wurtzite-stannite Cu2CdSiSe4, N_Se defect, site 2a at 0 0.29 0.16, in the growth that favours it most by r²SCAN with HSE06 band edges (remark: further charges may be stable) -> formation energy with Fermi level at valence band top (charge 0) 2.98 eV, formation energy with Fermi level at valence band top (charge -1) 3.37 eV
orthorhombic Na2PdO2 [No. 71], N_O defect by r²SCAN with HSE06 band edges -> transition level above valence band (+1/0) 0.55 eV, transition level below conduction band (+1/0) 2.56 eV, transition level above valence band (0/-1) 2.08 eV, transition level below conduction band (0/-1) 1.03 eV
Mg3CdTe4 [P-43m], Li on Mg's site, in the growth that favours it most by r²SCAN+rVV10 with HSE06 band edges -> formation energy with Fermi level at valence band top (charge +1) 1.02 eV, formation energy with Fermi level at valence band top (charge 0) 1.04 eV, formation energy with Fermi level at valence band top (charge -1) 1.61 eV
beta-Si3N4, B_Si–Si_N pair by PBE0 (remark: B_Si–Si_N can rearrange into a lower defect) -> binding energy (positive if they attract) (B_Si(0) + Si_N(+2) → B_Si–Si_N(+2)) 3.91 eV, binding energy (positive if they attract) (B_Si(0) + Si_N(+1) → B_Si–Si_N(+1)) 2.61 eV
Ni3Pd2 [R-3m], (10-11) surface, ending in Ni over Pd, Ni and Pd by DFT-r2SCAN -> moment within spheres of topmost atoms (Ni) 0.94 μB
monoclinic CaMgSi2O6 [No. 15], Si_Mg defect by r²SCAN with HSE06 band edges (remark: further charges may be stable) -> transition level above valence band (+2/+1) 4.67 eV, transition level below conduction band (+2/+1) 1.84 eV, transition level above valence band (+1/0) 4.72 eV, transition level below conduction band (+1/0) 1.78 eV
(01-18)-oriented rhombohedral CoCO3 surface [No. 167], O termination above CoCO by r²SCAN+U -> moment within spheres of topmost atoms (Co) 2.53 μB
Mg5CdS6 [C2/m], self-trapped hole by DFT-r2SCAN (remark: no self-trapped carrier was found) -> trapping energy 0.00 eV